wurtzite InP (P63mc), -0.8% uniaxial strain along [1-100] | SevenNet-l3i5 (machine-learned potential) | total energy per atom referenced to zero strain: 0.499 meV/atom | longitudinal stress in uniaxial tension (+) or compression (−): -0.766 GPa
TiV<sub>4</sub>Si<sub>3</sub> (I4/mcm, tetragonal), biaxially strained by -1.5% in the (001) plane | PBE | total energy per atom referenced to zero strain: 8.046 meV/atom | mean in-plane stress σ<sub>∥</sub> (positive = tensile): -6.248 GPa